As₂TeS₂ (C2) by HSE06 -> computed E_g 1.70 eV